Computed values

B2 Yb1 (P6/mmm) by DFT-r2SCAN → plasma frequency ωp 3.16 eV, r.m.s. Fermi speed 1.59 ×10⁵ m/s, ρλ 11.4 ×10⁻¹⁶ Ω m², ωp,min 3.06 eV, plasma frequency along the direction where it is highest 3.21 eV, ρλ product along the best axis 10.1 ×10⁻¹⁶ Ω m²
CuZnO(AsO4) (Pnnm) by DFT-r2SCAN → single-crystal elastic constant C44 21.8 GPa, single-crystal elastic constant C55 30.7 GPa, single-crystal elastic constant C66 46.0 GPa